Computed values

slab model of the tetragonal HfO₂ (001) surface (P42/nmc, free-standing, 6 cation layers), indexed on a 3.6 × 3.6 × 5.2 Å cell, 2×1 cell, bare / r2SCAN+rVV10 (remark: not checked against measurements; it may have no barrier to the lower form; only metastable; the k-mesh can miss a band edge) / average bulk-based EA of the two surfaces: 3.13 eV